[PET-OMat-S (machine-learned potential)] (1 1 1) NiSi2 surface (Fm-3m, cubic), 12.4 Å thick: specific surface energy = 1.11 J m⁻²
[DFT-PBEsol] LuHf2Zr (P-6m2), (11-20) surface, 6.4 Å film: specific surface energy = 1.72 J m⁻²
[WC] Li2Mg4CoAu (R-3m), (11-20) surface, 6.8 Å film (remark: doubtful: it includes the strain energy of another functional's geometry): specific surface energy = 1.15 J m⁻²
[DFT (LDA)] SrNi2Ge2 (I4/mmm), (101) surface, 11.5 Å film (remark: doubtful: it includes the strain energy of another functional's geometry): specific surface energy = 1.27 J m⁻²
[PET-MAD-S 1.6 (machine-learned potential)] (1 0 0) alpha-As2Te3 surface (C2/m, monoclinic), 7.0 Å thick: specific surface energy = 0.09 J m⁻²
[PBE+D3] (0 1 0) Hg2Zn3SeTe4 surface (Imm2, orthorhombic), 4.3 Å thick (remark: doubtful: it includes the strain energy of another functional's geometry): specific surface energy = 0.36 J m⁻²
[PET-OMAD-S (machine-learned potential)] Sc4InN5 (I4/mmm), (110) surface, 4.5 Å film: specific surface energy = 1.18 J m⁻²
[DFT-PBEsol] (1 1 0) rock-salt ZrN surface, 16.3 Å thick (remark: doubtful: it includes the strain energy of another functional's geometry): specific surface energy = 2.85 J m⁻²
[SevenNet-l3i5 (machine-learned potential)] (1 1 0) Nb surface (Im-3m, cubic), 4.6 Å thick: specific surface energy = 1.88 J m⁻² [experiment: Nb (Im-3m): mean surface energy 2.1 J/m² (high temperature, near melting point)]
[DFT (LDA)] (1 0 0) ScB2N3 surface (C2/m, monoclinic), 5.3 Å thick (remark: doubtful: it includes the strain energy of another functional's geometry): specific surface energy = 0.43 J m⁻²
[PET-OMAD-S (machine-learned potential)] (0001) Pd3Zn surface (P6_3/mmc, hexagonal), 9.0 Å thick: specific surface energy = 1.45 J m⁻²
[DFT-PBEsol] (1 1 0) NaC surface (I4_1/acd, tetragonal), 9.5 Å thick: specific surface energy = 0.45 J m⁻²